r2SCAN predicts that Sr₈AgGa₂ [No. 8] has an on-site magnetic moment m_Ga of -0.07 μB. r2SCAN predicts that Sc₂Co [No. 139] has an on-site magnetic moment m_Sc of -0.10 μB and an on-site magnetic moment m_Co of 1.41 μB. r2SCAN+U predicts that NiMnFeO4 [Imma] has an on-site magnetic moment m_Ni of 1.65 μB, an on-site magnetic moment m_Mn of 3.26 μB and an on-site magnetic moment m_Fe of -3.73 μB. r2SCAN gives Fe₄Co [No. 12] an on-site magnetic moment m_Co of 1.99 μB. r2SCAN gives NaCoIO6 [P312] an on-site magnetic moment m_Co of 0.74 μB. r2SCAN+U gives Bi₁₂NiO₂₀ [No. 5] an on-site magnetic moment m_Ni of 1.93 μB. r2SCAN gives Fr₃Os₂O₈ [No. 166] an on-site magnetic moment m_Os of 0.49 μB. r2SCAN gives TlMnTeO₆ [No. 149] an on-site magnetic moment m_Tl of -0.16 μB and an on-site magnetic moment m_Mn of 2.38 μB. r2SCAN+rVV10 gives RbYScBr₆ [No. 163] an on-site magnetic moment m_Y of 0.06 μB and an on-site magnetic moment m_Sc of 0.63 μB. r2SCAN+U predicts that BiNiF6 [P312] has an on-site magnetic moment m_Bi of -0.11 μB, an on-site magnetic moment m_Ni of 1.65 μB and an on-site magnetic moment m_F of -0.07 μB. r2SCAN+U+rVV10 gives MnIn5I7 [Cm] an on-site magnetic moment m_Mn of 4.51 μB. r2SCAN predicts that CeRuH₄ [No. 63] has an on-site magnetic moment m_Ce of 0.99 μB.